Simulation summary

Ga9Pt2Yb3 (Immm) / DFT (r2SCAN) / unscreened plasma energy of free electrons: 2.84 eV / least unscreened plasma energy over polarisations: 2.50 eV / lowest plasmon: 14.70 eV / sunlight absorbed by an opaque piece: 40 % / daylight through a 10 nm film: 17 % / width of hyperbolic range: 0.00 eV
Zr6PdN4 (Cmcm) / DFT (r2SCAN) / unscreened plasma energy of free electrons: 3.14 eV / least unscreened plasma energy over polarisations: 2.34 eV / lowest plasmon: 15.18 eV / plasmonic quality −ε1/ε2 at 633 nm: 0.34 / sunlight absorbed by an opaque piece: 39 % / daylight through a 10 nm film: 29 %
La2Rh3ZnSb4 (P-4m2) / DFT (r2SCAN) / unscreened plasma energy of free electrons: 3.93 eV / least unscreened plasma energy over polarisations: 2.56 eV / lowest plasmon: 14.85 eV / sunlight absorbed by an opaque piece: 48 % / daylight through a 10 nm film: 31 % / width of hyperbolic range: 0.00 eV
AlIn3Zn4Sr2 (P-4m2) / DFT (r2SCAN) / unscreened plasma energy of free electrons: 5.74 eV / least unscreened plasma energy over polarisations: 5.54 eV / lowest plasmon: 11.39 eV / plasmonic quality −ε1/ε2 at 633 nm: 0.15 / sunlight absorbed by an opaque piece: 37 % / daylight through a 10 nm film: 24 %
Sc7Hf (Fm-3m) / DFT (r2SCAN) / unscreened plasma energy of free electrons: 2.82 eV / lowest plasmon: 7.61 eV / plasmonic quality −ε1/ε2 at 633 nm: 0.37 / sunlight absorbed by an opaque piece: 43 % / daylight through a 10 nm film: 38 % / mean interband ε2 from 800 to 2500 nm: 31
Y2PdAu (Amm2) / DFT (r2SCAN) / unscreened plasma energy of free electrons: 4.07 eV / least unscreened plasma energy over polarisations: 3.30 eV / lowest plasmon: 11.95 eV / plasmonic quality −ε1/ε2 at 633 nm: 0.40 / sunlight absorbed by an opaque piece: 39 % / daylight through a 10 nm film: 36 %
Zr2MgS4 (P2/m) / DFT (r2SCAN) / unscreened plasma energy of free electrons: 3.57 eV / least unscreened plasma energy over polarisations: 1.17 eV / lowest plasmon: 1.88 eV / width of clear window above plasmon: 0.50 eV / sunlight absorbed by an opaque piece: 58 % / daylight through a 10 nm film: 85 %
RuZr5Sb2 (I4/mcm) / DFT (r2SCAN) / unscreened plasma energy of free electrons: 2.45 eV / least unscreened plasma energy over polarisations: 2.26 eV / lowest plasmon: 16.49 eV / sunlight absorbed by an opaque piece: 46 % / daylight through a 10 nm film: 27 % / width of hyperbolic range: 0.00 eV
Al2Cu2PtPdTi2 (P-4m2) / DFT (r2SCAN) / unscreened plasma energy of free electrons: 2.68 eV / least unscreened plasma energy over polarisations: 2.63 eV / lowest plasmon: 15.69 eV / sunlight absorbed by an opaque piece: 48 % / daylight through a 10 nm film: 31 % / width of hyperbolic range: 0.00 eV
Sn2BiAgTe4 (P2/m) / r²SCAN+rVV10 / unscreened plasma energy of free electrons: 1.89 eV / least unscreened plasma energy over polarisations: 1.35 eV / lowest plasmon: 15.13 eV / plasmonic quality −ε1/ε2 at 633 nm: 0.30 / sunlight absorbed by an opaque piece: 34 % / daylight through a 10 nm film: 16 %
NdSb (P4/mmm) / r²SCAN+rVV10 / unscreened plasma energy of free electrons: 4.00 eV / least unscreened plasma energy over polarisations: 2.72 eV / lowest plasmon: 14.59 eV / sunlight absorbed by an opaque piece: 48 % / daylight through a 10 nm film: 25 % / width of hyperbolic range: 0.12 eV
RuSc6Ge2 (P-62m) / DFT (r2SCAN) / unscreened plasma energy of free electrons: 1.69 eV / least unscreened plasma energy over polarisations: 1.39 eV / lowest plasmon: 14.65 eV / sunlight absorbed by an opaque piece: 48 % / daylight through a 10 nm film: 27 % / width of hyperbolic range: 0.00 eV
GaIn5Ca2 (I4/mmm) / DFT (r2SCAN) / unscreened plasma energy of free electrons: 7.22 eV / least unscreened plasma energy over polarisations: 7.16 eV / lowest plasmon: 11.73 eV / plasmonic quality −ε1/ε2 at 633 nm: 1.8 / sunlight absorbed by an opaque piece: 17 % / daylight through a 10 nm film: 22 %
PdNi4La2As3 (P-4m2) / DFT (r2SCAN) / unscreened plasma energy of free electrons: 3.04 eV / least unscreened plasma energy over polarisations: 1.73 eV / lowest plasmon: 14.54 eV / sunlight absorbed by an opaque piece: 49 % / daylight through a 10 nm film: 31 % / width of hyperbolic range: 0.00 eV
CuNi3Ba2Si2 (P3m1) / DFT (r2SCAN) / unscreened plasma energy of free electrons: 4.77 eV / least unscreened plasma energy over polarisations: 1.27 eV / lowest plasmon: 11.22 eV / plasmonic quality −ε1/ε2 at 633 nm: 0.18 / sunlight absorbed by an opaque piece: 44 % / daylight through a 10 nm film: 40 %
BiAu2Ho5 (I4/mcm) / DFT (r2SCAN) / unscreened plasma energy of free electrons: 2.25 eV / least unscreened plasma energy over polarisations: 2.05 eV / lowest plasmon: 13.53 eV / plasmonic quality −ε1/ε2 at 633 nm: 0.19 / sunlight absorbed by an opaque piece: 47 % / daylight through a 10 nm film: 38 %
Rh2Zr6Sc (C2/m) / DFT (r2SCAN) / unscreened plasma energy of free electrons: 3.25 eV / least unscreened plasma energy over polarisations: 2.54 eV / lowest plasmon: 16.28 eV / plasmonic quality −ε1/ε2 at 633 nm: 0.15 / sunlight absorbed by an opaque piece: 38 % / daylight through a 10 nm film: 21 %
TaZr2HfN (P4/mmm) / DFT (r2SCAN) / unscreened plasma energy of free electrons: 4.60 eV / lowest plasmon: 13.20 eV / plasmonic quality −ε1/ε2 at 633 nm: 0.03 / sunlight absorbed by an opaque piece: 42 % / daylight through a 10 nm film: 23 % / width of hyperbolic range: 0.00 eV
La2Cu2Ag (Cmmm) / DFT (r2SCAN) / unscreened plasma energy of free electrons: 4.09 eV / least unscreened plasma energy over polarisations: 3.85 eV / lowest plasmon: 11.17 eV / plasmonic quality −ε1/ε2 at 633 nm: 0.98 / sunlight absorbed by an opaque piece: 35 % / daylight through a 10 nm film: 43 %
Zn5PdLa2 (Cmcm) / DFT (r2SCAN) / unscreened plasma energy of free electrons: 2.95 eV / least unscreened plasma energy over polarisations: 2.30 eV / lowest plasmon: 12.17 eV / plasmonic quality −ε1/ε2 at 633 nm: 0.61 / sunlight absorbed by an opaque piece: 33 % / daylight through a 10 nm film: 29 %
MnCrMoV (F-43m) / DFT (r2SCAN) / unscreened plasma energy of free electrons: 4.30 eV / lowest plasmon: 10.45 eV / sunlight absorbed by an opaque piece: 40 % / daylight through a 10 nm film: 12 % / mean interband ε2 from 800 to 2500 nm: 38
AgTe2O6 (P-31m) / DFT (r2SCAN) / unscreened plasma energy of free electrons: 2.38 eV / least unscreened plasma energy over polarisations: 1.02 eV / lowest plasmon: 1.32 eV / interband onset: 1.05 eV / width of clear window above plasmon: 0.50 eV / sunlight absorbed by an opaque piece: 79 %
Sn3PdRu2Sc3 (P-62m) / DFT (r2SCAN) / unscreened plasma energy of free electrons: 3.62 eV / least unscreened plasma energy over polarisations: 2.73 eV / lowest plasmon: 16.26 eV / sunlight absorbed by an opaque piece: 48 % / daylight through a 10 nm film: 25 % / width of hyperbolic range: 0.00 eV
Mo6Ta5Zr (Immm) / DFT (r2SCAN) / unscreened plasma energy of free electrons: 7.09 eV / least unscreened plasma energy over polarisations: 6.50 eV / lowest plasmon: 11.11 eV / plasmonic quality −ε1/ε2 at 633 nm: 0.17 / sunlight absorbed by an opaque piece: 33 % / daylight through a 10 nm film: 27 %